[r2SCAN ΔSCF] non-crystalline Ga-Zn oxide of metal composition Ga:Zn = 5:1, Ga atom (neighbours O at 1.80, 1.81, 1.84 and 1.89 Å; nearest metal Ga at 3.13 Å; 2.36 Å from the defect) at interstitial H (charge +1; as a hydroxyl; nearest metals Ga at 2.4 Å, Zn at 2.5 Å, Zn at 2.5 Å, Ga at 2.6 Å and Ga at 2.8 Å) (remark: not checked against measurements; a learned potential made the glass; without the cell's charged background, about 0.2 eV higher per unit of positive charge): Ga 2p XPS binding energy shift vs. the mean over Ga atoms in the defect-free film = -0.16 eV
[r2SCAN molecular dynamics] bare TiN(100), one impact of a neutral 50 eV Ar atom, incident along the normal, aimed at a point 0.1 Å from the highest Ti atom, on a line that passes 0.10 Å from Ti 0.2 Å below the top and 0.10 Å from N 2.2 Å below the top, slab at 0 K (remark: not checked against measurements; one trajectory, not a mean): reflected Ar kinetic energy = 4.04 eV, reflected Ar energy as a percentage of its incident energy = 8.1 %, outgoing angle of the reflected argon atom with respect to the surface normal = 11 degrees, angle between the incident and final velocities of the scattered Ar = 169 degrees
[r2SCAN+rVV10] a Si dangling bond (backed by three Si) near the interface of Al2O3 on Si(001), 0.5 Å into the Si from interface 2, the lower (001) face of Si against Al2O3, total charge 0, reaction: among the atoms of Si• + HCl, a step that breaks O-H (remark: one path at one site in one model; the path dips below its end; not checked against measurements): ΔEFS vs. DB⁰ + HCl(g) = -0.04 eV
[hybrid DFT (HSE06)] wurtzite zinc oxide (#186), silver replacing zinc paired with a missing oxygen atom, ground-state configuration in each charge state (remark: a charge isn't stable at this strain; not checked against measurements): (+2/+1) charge transition level above the VBM at -2% biaxial strain in the (001) plane = -0.031 eV
[rev-vdW-DF2] CH3CH(CH2)NH2 adsorbed on the (100) facet of NiAl with Al as the terminating layer: net atoms-in-molecules (AIM) charge of the adsorbate = -0.84 e, Δφ on adsorption at 1.0 nm² per adsorbate = -0.75 eV, ω_max of the adsorbate (harmonic) = 3323 cm^-1
[PBEsol ΔSCF on r2SCAN+rVV10 geometries] (101) face of alpha-cristobalite SiO2 carrying 4.9 hydroxyls per square nanometre as single silanols, N atom (in C4H12N2Sb; bonded to 2 C and Sb; one of 2 alike) of the adsorbed product of the step O-H* + Sb(NMe2)3 → O-Sb(NMe2)2* + HNMe2, θ = 0.61 nm⁻² (remark: not checked against measurements; the product may have lower forms; less sure, as electrons probably drifted into a level that the hole pulls down): core-level N 1s binding-energy shift (relative to N bonded to 2 C and Sb in gaseous Sb(NMe2)3) = 0.57 eV
[HSE06 on r2SCAN geometries] non-crystalline In–Ga–Zn oxide with [In]:[Ga]:[Zn] = 5:1:6, In atom (bonded to 5 O at 2.03 to 2.52 Å), quenched sample no. 7, free of defects (remark: such values missed their lab check, which had only other elements; a learned potential made the glass): quadrupole coupling constant C_Q of ¹¹⁵In = 260 MHz
[r2SCAN molecular dynamics] Si(111), with one H on each top Si atom, after 5.2 exchanges per nm² of H for Br, one impact of a neutral 25 eV Ar atom, incident along the normal, aimed at a point 0.1 Å from the highest Si atom, on a line that passes 0.11 Å from H 1.5 Å above the top and 0.10 Å from Si at the top, slab at 0 K, depths below the host's highest atom, negative above it (remark: one trajectory, not a mean): kinetic energy of the impinging particle at a simulation time of 1.2 fs = 25.03 eV, kinetic energy of the impinging particle at a simulation time of 7.1 fs = 24.91 eV, kinetic energy of the impinging particle at a simulation time of 13 fs = 23.93 eV, kinetic energy of the impinging particle at a simulation time of 19 fs = 19.55 eV, kinetic energy of the impinging particle at a simulation time of 22.1 fs = 15.26 eV, kinetic energy of the impinging particle at a simulation time of 26.5 fs = 11.60 eV
[r2SCAN on HSE06 geometries] beta-Ga2O3 (C2/m), Ca on Ga's site next to interstitial Ga, charge +1, spin 1/2, on the Ga site with 6 O at a mean 2.00 Å, about C1 symmetry, nucleus: Ca with 6 O at 2.16 to 2.30 Å, part of the defect, 5.9 Å from the atom with the most spin (remark: this charge is never the stable one; the isotropic part lacks core polarization): ⁴³Ca Fermi contact coupling = -0.09 MHz, anisotropic ⁴³Ca hyperfine constant b (A∥ = a + 2b) = -0.04 MHz
[r2SCAN on HSE06 geometries] zinc-blende GaP (F-43m), Pt on Ga's site, charge +1, spin 1, about Cs symmetry, nucleus: P with 4 Ga at 2.35 to 2.36 Å, 5.96 Å from the atom with the most spin, mean of 2 alike (remark: the ground state is unsure; the isotropic part lacks core polarization): A_iso(³¹P) = 21.6 MHz, ³¹P dipolar HFC A_dip (A∥ = A_iso + 2A_dip) = 7.59 MHz
[DFT (r2SCAN)] Ta segregated at the Σ3 (112)[1-10] symmetric tilt grain boundary in fcc Ir, Ir substitutional site, 1.4 Å off the boundary plane, 1 solute/0.72 nm² (remark: this method missed its lab check): ΔE_seg (bulk Ir substitutional reference, negative = exothermic segregation) = 0.22 eV
[DD-PBE0 on HSE06 geometries] argutite (germanium dioxide), nitrogen replacing oxygen paired with a missing oxygen atom, charge 0, spin 1/2, about C2v symmetry, nucleus: Ge with 1 N at 1.88 Å and 5 O at 1.90 to 1.98 Å, 6.25 Å from the atom with the most spin (remark: this charge is never the stable one): CQ(⁷³Ge) = -15.5 MHz, spin-up minus spin-down electron count in the atom's Voronoi cell = 0.025 electrons